According to r²SCAN, a (110)-oriented surface of LuRu intermetallic (Pm-3m, no. 221) has a WF of 3.96 eV.